Crystal & System & Functional & Remark & Stable charge with the Fermi level at the VBM of 4H-SiC [e] & Stable charge with the Fermi level at the CBM of 4H-SiC [e] \\
\hline
interstitial H atom close to the interface between SiO$_{2}$ and 4H-SiC(11$\bar{2}$0) & 6.8 Å into the 4H-SiC from interface 1, bonded to 1 C + 1 Si at charge +1, bonded to 4 Si at charge -1 & HISS & one site in one model; shallow levels aren't counted; its depth differs with its charge & 1 & -1 \\